Computed values

When GdSnO (P4/nmm) is calculated with HSE06 hybrid DFT, the electronic density of states near the Fermi level (within about 0.2 eV) is 0.188 states/eV per atom, the spin polarization P close to the Fermi level is 1.10 %, the Hill-averaged shear modulus GH is 36.03 GPa, the E_VRH is 92.73 GPa, the C11 is 125.9 GPa and the C12 is 39.01 GPa.
When cubic Ba3CaAu (Pm-3m) is calculated with WC, the electronic density of states near the Fermi level (within about 0.2 eV) is 0.848 states/eV per atom.
We ran HSE06 hybrid DFT on tetragonal Ti3WRu4 (P4/mmm) and found that its electronic density of states near the Fermi level (within about 0.2 eV) is 0.346 states/eV per atom.
When WC-type HfS (P-6m2) (+1.2% biaxial strain in the (11-20) plane) is calculated with DFT-LDA, the electronic density of states near the Fermi level (within about 0.2 eV) is 0.064 states/eV per atom.
When monoclinic VNbW2C2 (Pm) is calculated with HISS, the electronic density of states near the Fermi level (within about 0.2 eV) is 0.352 states/eV per atom.
When tetragonal Au2Ag2Al (I4/mmm) (on the lattice of Pd2Ag2Al) is calculated with DFT (PBEsol), the electronic density of states near the Fermi level (within about 0.2 eV) is 0.256 states/eV per atom, the direction-averaged Drude plasma frequency is 8.136 eV, the ħω_p,ab is 8.320 eV, the intraband plasma energy for polarisation parallel to the c axis is 7.755 eV, the direction-averaged resistivity scaling figure of merit (ρ0λ) is 9.464 10⁻¹⁶ Ω m² and the (ρλ)_ab is 8.774 10⁻¹⁶ Ω m².
When rhombohedral CaCu4As2 (R-3m) (+4.5% shear strain between [0001] and [1-100]) is calculated with DFT-LDA, the electronic density of states near the Fermi level (within about 0.2 eV) is 0.207 states/eV per atom, the strain energy is 2.701 meV atom⁻¹ and the τ_shear is 1.239 GPa.
When orthorhombic TaMo5 (Cmmm) (-1% biaxial strain in the (001) plane) is calculated with rMS-RPBEl, the electronic density of states near the Fermi level (within about 0.2 eV) is 0.484 states/eV per atom.
We ran DFT-LDA on cubic Cu2In (Fd-3m) (remark: doubtful: the average over energy may be far from the value at the Fermi level itself, and can even change the other way) and found that its electronic density of states near the Fermi level (within about 0.2 eV) is 0.225 states/eV per atom.
We ran DFT (PBEsol) on Ni2In-type Mg2Sn and found that its electronic density of states near the Fermi level (within about 0.2 eV) is 0.416 states/eV per atom, its direction-averaged Drude plasma frequency is 7.860 eV, its ħω_p,ab is 8.088 eV, its intraband plasma energy for polarisation parallel to the c axis is 7.383 eV, its direction-averaged resistivity scaling figure of merit (ρ0λ) is 9.729 10⁻¹⁶ Ω m² and its (ρλ)_ab is 9.496 10⁻¹⁶ Ω m².
When LaIr2B2N (I4/mmm) is calculated with HSE06 hybrid DFT, the electronic density of states near the Fermi level (within about 0.2 eV) is 0.109 states/eV per atom.
When rhombohedral Hf3Al2B4 (R32) is calculated with HISS, the electronic density of states near the Fermi level (within about 0.2 eV) is 0.107 states/eV per atom.
When tetragonal Ti4NiZn (P4/mmm) is calculated with DFT-LDA, the electronic density of states near the Fermi level (within about 0.2 eV) is 0.860 states/eV per atom.
When monoclinic Rh3PdGa2 (P2/m) is calculated with r2SCAN meta-GGA, the electronic density of states near the Fermi level (within about 0.2 eV) is 0.635 states/eV per atom.
We ran r2SCAN+rVV10 on W2TiSi2C5 (R3m) (+1% uniaxial strain along [0001]) and found that its electronic density of states near the Fermi level (within about 0.2 eV) is 0.330 states/eV per atom, its strain energy is 1.262 meV atom⁻¹ and its tension-positive uniaxial stress is 3.565 GPa.
We ran DFT-LDA on cubic MnCo (Pm-3m) and found that its electronic density of states near the Fermi level (within about 0.2 eV) is 1.029 states/eV per atom, its mean carrier speed at the Fermi energy is 2.926 10⁵ m/s, its spin polarization P close to the Fermi level is 77.10 % and its largest atomic spin magnetic moment is 2.567 μB.